Calculated properties

a-Al₂O₃ slab with 7.2 surface OH per nm², reaction [C5H7O2]* + Ru(EtCp)2 → EtCp* + [C5H7O2]Ru(EtCp)* (Ru(EtCp)2 = bis(ethylcyclopentadienyl)ruthenium) at a full inhibitor layer of acetylacetone (enol) (bound by Hacac + OH* → C5H7O2* + H2O; 3.6 per nm²), slab cell with a surface area of 1.11 nm² by rev-vdW-DF2//r2SCAN+rVV10 (remark: not checked against measurements; a surface atom is drawn up, over an unknown barrier; crowded by its periodic images; from a constrained structure, not a true saddle; one patch of a glass that a learned potential made; the slab has a lower form) -> activation barrier from the adsorbed state 4.12 eV
(0001) surface of β-Si₃N₄ terminated by NH₂ (6.0 nm⁻²) and NH (6.0 nm⁻²), etch step (*N)SnF3 + HF(g) + H2O(g) → *NH + H2O(g) + SnF4(g) (HF breaking the last Sn-N back bond, with H2O as the proton's relay; once the site has reacted with 2 HF; Sn in place of the reacting Si atom; the site also has a dative bond to *NH; the site also has a dative bond to *NH2), 1.50 nm² slab model by rev-vdW-DF2//r2SCAN+rVV10 (remark: not checked against measurements) -> coadsorption energy E_coads of both reactant molecules (negative = bound) -1.22 eV, overall reaction energy (isolated reactants to isolated products) 1.14 eV, energy of reaction for the most favourable site examined, with reactants and products at infinite separation 1.01 eV, ΔE_rxn from isolated reactants to adsorbed products (before desorption) -1.55 eV, energy cost of releasing both volatile products from the surface into the gas phase 2.69 eV
bare amorphous InGaZnO₄ substrate, surface Ga atom (bonded to 4 O, and to O of the adsorbate; 2.2 Å below the adsorbate-free surface's top heavy atom) beside intact adsorbed RuO4, areal coverage of 0.86 per square nanometer by HSE06 ΔSCF on r2SCAN+rVV10 geometries (remark: its lab check passed, but had no case like this; one small patch, and a learned potential made the glass) -> XPS chemical shift of Ga 2p3/2 from the substrate component 0.65 eV
tetragonal (P42/nmc) HfO2 with Y on 12.5% of the cation sites and compensating vacancies on 3.12% of the O sites, with the dopants clustered on neighbouring sites, σ = 0, Hf₂₈Y₄O₆₂ supercell by r2SCAN meta-GGA (remark: not checked against measurements; the tetragonal cell is distorted, and is tetragonal only on average) -> calculated Eg (counting any defect levels) 4.94 eV
ZrF₄ + Al(C₂H₅)₃ → Zr(C₂H₅)F₃ + Al(C₂H₅)₂F (gas-phase ligand exchange) by collision-limit rate theory on r2SCAN-D4//ωB97X-D3(BJ) (remark: not checked against measurements; no saddle was found, and the real rate may be far lower; the pair may be trapped as a complex) -> upper limit to log₁₀ k at 100 °C (high-pressure limit, k in cm³ molecule⁻¹ s⁻¹) -10.1, upper limit to log₁₀ k at 200 °C (high-pressure limit, k in cm³ molecule⁻¹ s⁻¹) -9.8, upper limit to log₁₀ k at 300 °C (high-pressure limit, k in cm³ molecule⁻¹ s⁻¹) -9.6, upper limit to log₁₀ k at 400 °C (high-pressure limit, k in cm³ molecule⁻¹ s⁻¹) -9.6
Si₀.₅Ge₀.₅(100)-(2×1) slab whose dimer atoms each carry one H, Cl atom (bonded to Al; one of 3 alike) of intact adsorbed AlCl3, areal coverage of 0.82 per square nanometer by HSE06 ΔSCF on r2SCAN+rVV10 geometries (remark: its lab check passed, but had no case like this; one random arrangement of the alloy) -> Cl 2p3/2 binding energy (referenced to the vacuum level of the adsorbate-free surface, calibrated to one measured line) 203.80 eV
the reaction TiI4(g) + 4/3 Si3H8(g) → TiSi2(s) + 2 SiI2(g) + 16/3 H2(g) by r2SCAN+rVV10//rev-vdW-DF2 (remark: this method missed its lab check, putting depositions too far uphill) -> ΔE_elec of reaction 2.85 eV, free energy change of the reaction at 200 °C, 1 bar of each gas -0.10 eV, free energy change of the reaction at 300 °C, 1 bar of each gas -0.65 eV, free energy change of the reaction at 400 °C, 1 bar of each gas -1.20 eV
surface reaction MoCl₅* + SiCl₃* ⟶ MoCl₄* + SiCl₄* on the Si-terminated tetragonal MoSi₂(112) slab by harmonic transition-state theory on r2SCAN+rVV10//rev-vdW-DF2 (remark: the same calculation in rev-vdW-DF2 missed its lab check on barriers; a lower path, on which other bonds change too, may exist; further bonds break past the saddle) -> log₁₀(k1/s⁻¹), forward step, per site with θ = 1 for each adsorbed reactant, T = 200 °C -4.9, log₁₀(k1/s⁻¹), forward step, per site with θ = 1 for each adsorbed reactant, T = 300 °C -1.8, log₁₀(k1/s⁻¹), forward step, per site with θ = 1 for each adsorbed reactant, T = 400 °C 0.3, 300 °C reverse rate constant per site at unit coverages, log10(k/s⁻¹) 5.1